First-principles data

formula  space group  system  method  remark  result
P substituting for Ti at the coincidence interface of C54 TiSi2(001) with two sheets of graphene  -  one solute atom per 0.59 nm², matched at 1:4 surface cells, rotated by 0.1°, graphene strained by -2.8% and -3.4%, with a the shortest axis and c the longest  RPBE+D4  the same calculation in r2SCAN missed its lab check; an idealized interface, with no sites tried inside the graphene; may depend strongly on the coverage; the fracture surfaces are metastable  Rice-Wang change in cleavage work per impurity atom (negative when embrittling), impurity left on the TiSi$_2$ side of the cleaved interface 0.32 eV
hafnium silicate (HfSiO$_4$)  I4$_1$/amd  yttrium on the hafnium site next to phosphorus on the silicon site, charge +1, spin 1/2, about Cs symmetry, nucleus: P with 4 O at 1.53 to 1.54 Å, part of the defect, 5.28 Å from the atom with the most spin  PBEsol on HSE06 geometries  the isotropic part lacks core polarization; in a test radical the isotropic part was over 25% off the all-electron value  isotropic hfcc a(³¹P) -0.25 MHz; axial hyperfine parameter b of phosphorus-31 (with A∥ = a + 2b) 0.09 MHz
Ni(CH$_2$CHCH$_2$)$_2$* on NiSi$_2$(111) (Si-terminated) with 15.6 Ni per nm² pre-adsorbed  -  supercell area of 1.15 nm²  rev-vdW-DF2  an adsorbed state may be short-lived  net QTAIM charge on the adsorbate -0.27 e; ΔΦ (after minus before adsorption) -0.75 eV; largest harmonic frequency of the adsorbed species 3106 cm-1
free-standing (011) slab of polar orthorhombic (Pca21) ZrO$_2$ with 8 cation layers  -  polar along c, both faces bare  r2SCAN+rVV10  not checked against measurements; it may have no barrier to the lower form; only metastable  average Bader charge on the cations of cation plane 1, counting from the surface with positive polarization charge 2.59 e; average Bader charge on the cations of cation plane 2, counting from the surface with positive polarization charge 2.67 e; average Bader charge on the cations of cation plane 3, counting from the surface with positive polarization charge 2.67 e; average Bader charge on the cations of cation plane 4, counting from the surface with positive polarization charge 2.67 e; average Bader charge on the cations of cation plane 5, counting from the surface with positive polarization charge 2.67 e; average Bader charge on the cations of cation plane 6, counting from the surface with positive polarization charge 2.68 e
hydrogen-passivated Si$_{0.5}$Ge$_{0.5}$(100)-2×1 surface with a single H bonded to every dimer atom  -  etch step Cl2(g) → Cl (on a further Ge) + Cl (on a further Si), with the surface's Si-Ge parted (the first reaction of Cl2 near the Ge-Si back bond of (*Ge)(*Si)(*SiH)GeH), at a site with one Ge that starts bonded to H at 1.54, Si at 2.40, Si at 2.46 and Ge at 2.44 Å, 1.22 nm² cell  rev-vdW-DF2//r2SCAN+rVV10  r2SCAN+rVV10 missed its lab check on barriers; another bond may react more easily; one random arrangement of the alloy  activation energy from the adsorbed state 0.25 eV; E(TS) − E(separated reactants) -0.08 eV; backward activation energy E$_a$,b 2.86 eV; largest energy rise from any state to a later one on the reaction profile (overall barrier) 0.25 eV
amorphous In-Zn-O with In:Zn = 1:3  -  O atom (neighbours Zn at 1.92 Å (which has 4 O), Zn at 1.93 Å (4 O), Zn at 1.96 Å (3 O), Zn at 1.97 Å (4 O); 2.51 Å from the defect) at an O vacancy holding two H (charge 0; as two H on metals; the missing O was bonded to 1 In and 3 Zn; nearest metals In at 2.0 Å, Zn at 2.1 Å, Zn at 2.1 Å, Zn at 2.3 Å and In at 3.3 Å)  HSE06 ΔSCF on r2SCAN geometries  not checked against measurements; a learned potential made the glass  O 1s chemical shift in binding energy, referenced to the average of all O sites in the defect-free film -0.49 eV
I-modified (100) Si (2×1 reconstruction, starting termination of one H per dimer atom, 1.7 I-for-H substitutions per nm²)  -  recoil ejection of I from the surface, I knocked outward at 0° to the surface normal, no atom higher, 1 I-Si bond to the substrate, 1.18 nm² supercell at 0 K  r2SCAN+rVV10 on r2SCAN geometries  the same calculation in r2SCAN missed its lab check on differences between elements' cohesive energies  energy cost of removing a neutral iodine atom with all atomic positions fixed 3.22 eV
the aqueous conversion of [Mo(C2H3O2)(OH)3(H2O)2] (distorted octahedral, triplet, ligand bound by 1 carboxyl O) to [MoO(C2H3O2)(OH)(H2O)3] (octahedral, singlet, ligand bound by 1 carboxyl O)  -  balanced by liquid water; ligand, in any protonation state: acetate  ωB97M-V/SMD//B3LYP-D4 with no outer waters  not checked against measurements  ΔG° at 25 °C 15.2 kJ/mol
bulk SnF4  I4/mmm  etch reaction SnF4(s) + C2H6(g) → SnF3(C2H5)(g) + HF(g)  r2SCAN+rVV10  -  total reaction energy per atom removed 2.43 eV
amorphous 1:4:1 indium-gallium-zinc oxide  -  Ga atom (with a share of the trapped electrons; neighbours O at 1.86, 1.92 and 1.99 Å; nearest metal Ga at 2.47 Å; 1.73 Å from the defect) at an O vacancy (charge 0; the missing O was bonded to 3 Ga; nearest metals Ga at 1.5 Å, Ga at 1.7 Å, Ga at 2.5 Å, Ga at 3.3 Å and Ga at 3.5 Å)  r²SCAN  a learned potential made the glass  Δn$_s$ in the atomic sphere relative to the same atom without the defect 0.10
IrSi  Pnma  free-standing 1.66 nm thick (101) film, 24 atomic layers, both faces Ir-terminated and cut 0.21 Å above the next Si layer  RPBE on rescaled r2SCAN geometries  not checked against measurements  energy ΔE above the bulk crystalline phase (T = 0 K) 0.215 eV/atom; (E − E$_{bulk}$)/A at 0 K (A the nominal surface area) 1.98 J/m²
cleavage of the Si-N bond in Si(NH$_2$)$_3$-NH$_2$ (a Si3N4 model cluster) by aqueous F⁻  -  1 extra explicit H2O, 1 M etchant, associative mechanism  r2SCAN-D4/SMD//B3LYP-D4  this method missed its lab check; the change with temperature is unreliable; with so few waters the barrier may be far off; ωB97M-V's Si-N barriers are far below those from measured etch rates  log10(k$_{Eyring}$/s⁻¹) per bond at 80 °C with 1 mol/L etchant 3.8
indium phosphide (InP)  F$\bar{4}$3m  ordered alloy with beryllium at a site fraction x = 1/8 on the indium sublattice, In$_7$BeP$_8$ (F$\bar{4}$3m), uncharged cell, stretched in the [111] direction with all other strains free to relax  r²SCAN  -  [1$\bar{1}$0] lateral strain at a longitudinal tensile strain of 20.6% -2.6 %; [1$\bar{1}$0] lateral strain at a longitudinal tensile strain of 21.2% -2.5 %; [1$\bar{1}$0] lateral strain at a longitudinal tensile strain of 22.5% -2.3 %
cluster of 4 Sb atoms on α-cristobalite SiO$_2$(101) terminated by 2.4 OSi(CH3)3 and 2.4 OH groups per square nanometer  -  best structure from the search, no reaction with the substrate  r2SCAN+rVV10  this method missed its lab check; an atom lies within the surface; may include a change of the surface itself; includes the cost of raising sunken adatoms to the surface; includes a change of depth between the clusters  dissociation energy for loss of one atom as an isolated adatom 3.58 eV
the gas-phase abstraction RuCl4 + CH3 → RuCl3 + CH3Cl  -  -  ωB97X-D3(BJ)  a ground state's spin is unsure  298 K reaction entropy at 1 bar 29.6 J/(mol K); zero-point energy correction to the reaction enthalpy 17.7 kJ/mol
Be atom dissolved interstitially in amorphous Ni$_{50}$Zr$_{50}$  -  starting positions at the largest voids, after relaxation, mean over sites  r²SCAN  a learned potential made the glass  μ(Be) at the equilibrium site 0 μB; separation of the beryllium atom from its closest neighbor in the relaxed state 2.14 Å
amorphous In-Zn-O with In:Zn = 1:1  -  In atom (bonded to 5 O; 3.09 Å from the defect) at interstitial H (charge -1; as H on metal; nearest metals In at 1.8 Å, Zn at 2.6 Å, In at 3.1 Å, Zn at 3.1 Å and Zn at 3.1 Å)  r²SCAN  such values missed their lab check, which had only other elements; a learned potential made the glass; usually not the lowest form at this charge  ¹¹⁵In quadrupolar coupling constant C_Q 214 MHz; electric field gradient asymmetry parameter 0.72
ferroelectric orthorhombic hafnium oxide  -  interstitial oxygen next to zirconium on the hafnium site, charge +1, spin 1/2, about C1 symmetry, nucleus: Zr with 8 O at 2.05 to 2.30 Å, part of the defect, 2.2 Å from the atom with the most spin  DD-PBE0 on HSE06 geometries  this charge is never the stable one; the electron may be partly the host's own; the isotropic part lacks core polarization  ⁹¹Zr anisotropic hyperfine coupling constant b (A∥ = a + 2b) 0.36 MHz
hydroxylated α-Al2O3(0001), with 15.3 bridging OH per nm²  -  reaction O-H* + Ti(OEt)4 → O-Ti(OEt)3* + EtOH (first ligand exchange), 1.37 nm² cell  transition-state theory on HSE06-D3(BJ)//r2SCAN+rVV10  r2SCAN+rVV10 missed its lab check on barriers; the products lie above the transition state  decadic logarithm of the unimolecular rate constant (s⁻¹) for reaction of the adsorbed complex at 100 °C 7.9; decadic logarithm of the unimolecular rate constant (s⁻¹) for reaction of the adsorbed complex at 200 °C 9.0; decadic logarithm of the unimolecular rate constant (s⁻¹) for reaction of the adsorbed complex at 300 °C 9.6; decadic logarithm of the unimolecular rate constant (s⁻¹) for reaction of the adsorbed complex at 400 °C 10.1
β-Si$_3$N$_4$(0001) with OH and NH coverages of 6.0 and 6.0 nm⁻²  -  etch step (*N)SiF3 + HF(g) + HF(g) → *NH + HF(g) + SiF4(g) (HF breaking the last Si-N back bond, with a second HF as the proton's relay; once the site has reacted with 2 HF), cell area 1.50 nm²  r2SCAN+rVV10  this method missed its lab check on barriers; the surface is metastable, as it has a lower form  E(TS) − E(separated reactants) 0.24 eV
adsorbate-free cubic-phase TaN(100) with structural distortion  -  Cl atom (bonded to Mo) of intact adsorbed MoOCl4, adsorbed at an areal density of 0.65/nm²  PBEsol ΔSCF on r2SCAN+rVV10 geometries  not checked against measurements; the thin slab distorts; the surface is metastable, as it has a lower form; partly dissociated, with a bond stretched by over 18%; the slab is probably too thin, so it may be 0.4 eV off; at best metastable, as a reacted form is lower  ΔBE(Cl 2p3/2) vs. Cl bonded to Mo in MoOCl$_4$(g) (adsorbate-free surface work function Φ added) -5.08 eV
CH$_3$C(O)CHC(CH$_2$)O* → CH$_2$C(O)CHC(CH$_2$)O* + H* on Ir(100)  -  -  optB88-vdW//rev-vdW-DF2  not checked against measurements  ΔE of reaction with adsorbates at infinite separation -0.43 eV
amorphous Ga-Zn oxide (Ga:Zn = 5:1)  -  O atom (bonded to 3 Ga; 3.58 Å from the defect) at an O vacancy holding one H (charge +1; as H on metal; the missing O was bonded to 3 Ga; nearest metals Ga at 1.6 Å, Ga at 1.9 Å, Ga at 3.0 Å, Ga at 3.2 Å and Ga at 3.6 Å)  HSE06 on r2SCAN geometries  such values missed their lab check; a learned potential made the glass; includes a lasting rearrangement of the glass; the sign means little, as η is near 1  ¹⁷O QCC (C_Q) 5.22 MHz
biaxially strained (+1.5%) clean Si(001)-(2×1)  -  reaction As (adatom) + Si (top layer) → As (top layer) + Si (adatom) (an adatom's exchange into the top layer), 2.44 nm² supercell  rev-vdW-DF2//r2SCAN+rVV10  not checked against measurements; a bare dimer is flat rather than buckled in some state; a structure isn't fully relaxed; its electronic state is in doubt; on this stretched face a flat dimer may be lower; the path was followed in a higher electronic state  backward barrier, largest climb from a minimum to a saddle 1.55 eV
Ce(C$_3$H$_5$O$_3$)(H$_2$O)$_7$²⁺ (aq)  -  tricapped trigonal prismatic, doublet, ligand bound by 1 alcohol OH and 1 carboxyl O, protonated at coordinated alcohol O; ligand, in any protonation state: L-lactate  ωB97M-V/SMD//B3LYP-D4 with no outer waters  -  ε$_{HOMO}$ -8.986 eV; E$_{LUMO}$ (possibly a diffuse state) 0.276 eV; Gibbs energy of solvation in a continuum solvent -991.3 kJ/mol; dipole moment (origin at the center of mass) 18.82 D
niobium disilicide (NbSi$_2$)  P6$_2$22  migration of the zinc interstitial  PBEsol on r2SCAN geometries  not checked against measurements  activation energy for migration in the [100] direction 0.76 eV; 3D migration barrier 1.17 eV; transition-state solution energy of Zn, highest saddle, vs. elemental bulk Zn 4.10 eV
HfZrO4  Pc  interstitial N, net spin 0 μB at charge -1 and 1 μB at charge -2  DD-r2SCAN  one charge is never the lowest (negative U)  transition level ε(2-/1-) measured from the VBM 4.47 eV; transition level ε(2-/1-) measured down from the CBM 1.86 eV
fluorinated wurtzite ZnO(10-10), with 11.9 F per nm²  -  surface Zn atom (bonded to 2 F and 2 O, and to O of the adsorbate; 1.0 Å below the adsorbate-free surface's top heavy atom) beside reacted hexafluoroacetylacetone (enol) (split into C5HF6O2 (on Zn) and H (on O)), coverage 0.75 per nm²  r2SCAN+rVV10  the surface is metastable, as it has a lower form; other products may be lower  d(Zn–F) 1.94 Å; minimum bond distance r$_{min}$(Zn–O) 2.07 Å; max. Zn-O bond distance 2.15 Å; interatomic distance of the Zn-O bond (substrate to adsorbate) 2.13 Å
gas-phase reaction Y(C5Me5)3 → Y(C5Me5)2 + C5Me5  -  -  a collision-limit estimate on ωB97M(2)//PBE0-D3(BJ)  not checked against measurements  log10(k∞,max/s⁻¹) at 200 °C -1.5
pristine MgO(100)  -  surface Mg atom (bonded to 5 O, and to Cl of the adsorbate; 0.1 Å above the adsorbate-free surface's top heavy atom; one of 3 alike) beside intact adsorbed SiHCl3, adsorbed at an areal density of 0.71/nm²  r2SCAN on r2SCAN+rVV10 geometries  a bond of the surface opens  ground-state QTAIM charge of Mg 1.68 e; Bader charge of Mg with the core hole (hole charge included) 2.27 e; max–min spread in initial-state Mg 2p3/2 chemical shifts among like atoms 0.19 eV
gas-phase reaction HfCp2Cl2 + Si(NH2)4 → Hf(NH2)Cp2Cl + SiCl(NH2)3  -  second reactant: a molecular model of an amino group; surface modeled: silicon nitride  ωB97M-V//ωB97X-D3(BJ)  not checked against measurements  enthalpy of reaction at 298 K 53.2 kJ/mol; ΔG$_{rxn}$ (100 °C, 1 bar) 43.7 kJ/mol; ΔG$_{rxn}$ (200 °C, 1 bar) 40.9 kJ/mol; ΔG$_{rxn}$ (300 °C, 1 bar) 38.2 kJ/mol; ΔG$_{rxn}$ (400 °C, 1 bar) 35.3 kJ/mol
pre-reactive complex for the protonolysis reaction W(OH)3Cl3 + H2O → W(OH)4Cl2 + HCl in the gas phase  -  singlet  ωB97X-D3(BJ)  -  separation of the hydrogen and chlorine atoms between which the reaction forms a bond 2.31 Å; H–Cl Mayer BO (bond made in the reaction) 0.08